Simulation summary

Q: What does DFT (PBEsol) give for a (010)-oriented KBr2 surface [C2/m] (4.9 Å thick layer)?
A: The ionisation energy is 6.27 eV.